Computed values

According to r2SCAN meta-GGA, the (110) surface of IrVO5 [C2/c] (ending in half a plane of O over V, O, half a plane of O and O) has an outer atoms move out from slab middle (O) of 0.03 Å.

At the r2SCAN meta-GGA level, the (131) surface of Y6BSe3S2 [C2/m, monoclinic] (outermost layer Y, subsurface Y4BSe3S2) shows a surface energy of 0.76 J/m2.

At the r2SCAN+U+rVV10 level, the (013) surface of CoMoTeO6 [P21212] (ending in half a plane of O over half a plane of Te, O (out of CoO2), half a plane of O, Mo, O, O, half a plane of O, CoO (out of CoO2), half a plane of Te, CoO2, half a plane of O and Mo) shows an outer atoms move out from slab middle (O) of -0.17 Å.

According to r2SCAN meta-GGA, a self-trapped electron polaron in HfLi2O3 [C2/c, monoclinic] has a trapping energy of 0.32 eV, a level below conduction band of 1.75 eV, a distortion energy of 1.43 eV and a hopping barrier of 0.22 eV.

At the HSE06 hybrid DFT level, a Si–vacancy defect pair (Si_Ga–V_Ga) in wurtzite GaN (remark: another spin is within 0.1 eV) shows a net spin moment (charge +1) of 1 μB and a net spin moment (charge 0) of 2 μB.

At the HSE06 hybrid DFT level, the (100) surface of WN2 [Fd-3m] (ending in half a plane of N over W, from the bulk band edges) shows an electron affinity of 5.14 eV.

At the r2SCAN with HSE06 band edges level, O vacancy in K2Zn(H2P2O7)2·2H2O [P-1] (site 2i at 0.05 0.21 0.77) (remark: further charges may be stable) shows a transition level above valence band (+2/0) of 2.78 eV and a transition level below conduction band (+2/0) of 4.35 eV.

According to r2SCAN meta-GGA, a Si–Zn defect pair (Si_Al–Zn_Al) in alpha-Al2O3 [R-3c, rhombohedral] (remark: some electrons of Si_Al–Zn_Al(-4) may be the host's own; Si_Al–Zn_Al(-4) may not be converged) has a transition level above valence band (-2/-4) of 7.37 eV.

According to r2SCAN meta-GGA, the (0001) surface of Mn2NiO6 [P-31m, trigonal] (outermost layer a half layer of Ni, subsurface 3 O) has a work function of 6.69 eV.

At the r2SCAN meta-GGA level, a C–Ca defect pair (C_O–Ca_Zr) in m-ZrO2 shows a binding energy (positive if they attract) (C_O(+1) + Ca_Zr(-2) → C_O–Ca_Zr(-1)) of 0.77 eV, a binding energy (positive if they attract) (C_O(0) + Ca_Zr(-2) → C_O–Ca_Zr(-2)) of 0.34 eV and a binding energy (positive if they attract) (C_O(-2) + Ca_Zr(-2) → C_O–Ca_Zr(-4)) of -1.37 eV.

At the r2SCAN with HSE06 band edges level, a F monovacancy (V_F) in MgSrSbF [P4/nmm, tetragonal] (Δμ at the growth limit of lowest defect ΔH_f) shows a formation energy with Fermi level at valence band top (charge +1) of -0.61 eV, a formation energy with Fermi level at valence band top (charge 0) of 0.62 eV and a formation energy with Fermi level at valence band top (charge -1) of 2.88 eV.

According to r2SCAN meta-GGA, a neutral C monovacancy (V_C) in Si2CN4 [Aea2, orthorhombic] (C-rich) has a unrelaxed formation energy of 8.21 eV and a change of net moment of 0.0 μB.

According to r2SCAN with HSE06 band edges, a Mg-on-Ti antisite defect (Mg_Ti) in TiMg4N4 [P-1, triclinic] (remark: further charges may be stable) has an emission width at 300 K (hole capture at charge -2) of 0.45 eV.

At the r2SCAN+rVV10 with HSE06 band edges level, a N-for-S substitution (N_S) in CuKS [Pnma, orthorhombic] shows a zero phonon line (hole capture at charge -1) of 1.89 eV, a relaxation energy (hole capture at charge -1) of 0.34 eV, a mean phonon energy (hole capture at charge -1) of 28 meV, a lower bound on the Huang Rhys factor (hole capture at charge -1) of 12.4, a classical barrier to nonradiative capture (hole capture at charge -1) of 1.75 eV and an emission peak if radiative (hole capture at charge -1) of 1.55 eV.

At the r2SCAN meta-GGA level, the (01-12) surface of CaBa2C6O6N6 [R-3, rhombohedral] (outermost layer O (out of BaO), subsurface Ba (out of BaO) and C) shows a filled surface states above valence top of 0.64 eV and a tensile surface stress averaged over directions of 1.1 N/m.

At the r2SCAN meta-GGA level, the (11-21) surface of Co3ScSi2 [P6/mmm, hexagonal] (outermost layer a half layer of Co, subsurface ScCo2Si2) shows a tensile surface stress averaged over directions of 2.6 N/m.

According to HSE06 hybrid DFT, an Au monovacancy (V_Au) in In2AuCuS4 [Fmm2, orthorhombic] has a transition level above valence band (0/-1) of 0.16 eV and a transition level below conduction band (0/-1) of 1.59 eV.

At the RPA+ on HSE06's orbitals level, interstitial F diffusion in diamond-cubic C (1+ charge state) (remark: The program warned of excitonic_instability at the lowest form or on the highest hop, so an electronic state may not be the lowest; At the highest saddle the closed shell isn't the lowest electronic state; If the spin changes on the way, to 2 unpaired electrons, the barrier in HSE06 could be as low as 4.49 eV; The program warned of excitonic_instability; not checked against measurements) shows a migration barrier (in all three dimensions) of 4.52 eV.

At the HSE06 hybrid DFT level, a Si-for-Ga substitution (Si_Ga) in tetragonal double perovskite GaSr2SbO6 shows a transition level above valence band (+1/0) of 3.22 eV and a transition level below conduction band (+1/0) of 0.01 eV.

At the r2SCAN meta-GGA level, the (001) surface of WCuO4 [P-1, triclinic] (outermost layer a half layer of O, subsurface WO2) shows a moment within spheres of topmost atoms (Cu) of 0.62 μB.

According to r2SCAN+U, the (20-1) surface of NiMn4O8 [C2/m] (ending in half a plane of Ni over 2 O) has a filled surface states above valence top of 0.18 eV, an empty surface states below conduction bottom of 0.22 eV and a tensile surface stress averaged over directions of -0.2 N/m.

According to r2SCAN meta-GGA, the (110) surface of XA-type CoFe2Si (outermost layer CoFe2Si, subsurface CoFe2Si) has a tensile surface stress averaged over directions of 2.3 N/m.

According to r2SCAN with HSE06 band edges, a Ca monovacancy (V_Ca) in ZnCaOS [P63mc, hexagonal] (Δμ at the growth limit of lowest defect ΔH_f) has a formation energy with Fermi level at valence band top (charge +4) of 0.10 eV, a formation energy with Fermi level at valence band top (charge +3) of 1.65 eV, a formation energy with Fermi level at valence band top (charge +2) of 2.26 eV, a formation energy with Fermi level at valence band top (charge 0) of 5.03 eV, a formation energy with Fermi level at valence band top (charge -1) of 5.15 eV and a formation energy with Fermi level at valence band top (charge -2) of 6.46 eV.

At the r2SCAN meta-GGA level, the (001) surface of ZrNb2C3 [Immm] (ending in half a plane of ZrC over NbC) shows a tensile surface stress averaged over directions of 2.2 N/m.